Calculated properties

* W2Mo3Se10, Ta substituting for Mo (site 3 of 3) in a sheet, 11.1% Ta: DFT (r2SCAN) vacuum work function 5.52 eV
* Ni3Sb [Pm-3m], (111) surface, 4.2 Å film: DFT (PBEsol) vacuum work function 4.64 eV
* Ti2Cu3Al (10-10) [P63/mmc], slab thickness = 8.5 Å: DFT (PBEsol) vacuum work function 4.00 eV
* ScZn2Ga2 (100) [I4/mmm], slab thickness = 5.9 Å: DFT (LDA) vacuum work function 4.47 eV
* Mg5Rh4Ga2 (001) [P-1], slab thickness = 22.4 Å: DFT (LDA) vacuum work function 4.24 eV
* Ni6SbTe2 (100) [I4mm], slab thickness = 5.6 Å: DFT (r2SCAN) (remark: doubtful: the cells may differ in a second way, such as a distortion that only some of them made, so their differences needn't come from the stated change) vacuum work function 4.60 eV
* Sc6GeS5 (010) [C2/m], slab thickness = 5.5 Å: hybrid DFT (HSE06) vacuum work function 2.63 eV
* Y3ScAg2 (110) [P4/mmm], slab thickness = 10.0 Å: DFT (r2SCAN) vacuum work function 3.11 eV
* BaAgGaGe2 (100) [I-4m2], slab thickness = 4.6 Å: optB86b-vdW vacuum work function 3.48 eV
* MgTaGe, film with its surfaces parallel to the (001) planes, approximately 14 Å thick, indexed in the ordered unit cell, with Al on the outermost Mg sites: hybrid DFT (HSE06) vacuum work function 4.38 eV
* LaGa4Al (110) [Cmcm], slab thickness = 4.3 Å: SG4 vacuum work function 3.25 eV
* Y2NiN2 (110) [I4/mmm], slab thickness = 9.7 Å: EV93 vacuum work function 2.31 eV
* Ta5Mo2, film with its surfaces parallel to the (0001) planes, ~13 Å thick ({111} of the parent cubic lattice), outermost Ta replaced by V: MS0 (remark: doubtful) vacuum work function 3.79 eV
* CaYPd4Al2 (11-20) [P-6m2], slab thickness = 6.5 Å: r2SCAN+D3(BJ) vacuum work function 3.72 eV
* ZrTiN (100) [Pmmn], slab thickness = 9.5 Å: DFT (LDA) vacuum work function 3.13 eV
* CaYPt2 [Fm-3m], (110) surface, 4.9 Å film: r2SCAN+SOC vacuum work function 2.83 eV
* GdRuSi (100) [P4/nmm], slab thickness = 4.2 Å: r2SCAN+SOC vacuum work function 3.54 eV
* Bi2Te3-type diindium tritelluride, nanosheet, 2L: DFT (r2SCAN) vacuum work function 5.50 eV
* VCu2 (10-11) [P6/mmm], slab thickness = 10.0 Å: hybrid DFT (HSE06) vacuum work function 4.49 eV
* Ta8Ru [I4/mmm], (110) surface, 20.7 Å film: DFT (r2SCAN) vacuum work function 4.88 eV
* scandium monotelluride (11-20) [P63/mmc], slab thickness = 4.1 Å: HISS vacuum work function 3.70 eV
* Y3PSb2 (100) [I4/mmm], slab thickness = 8.4 Å: HLE17 vacuum work function 4.45 eV
* BaMgAuGa2 (100) [Imm2], slab thickness = 4.5 Å: r2SCAN+SOC vacuum work function 2.51 eV
* PdNiCu2 (11-20) [R-3m], slab thickness = 6.5 Å: AM05 vacuum work function 4.31 eV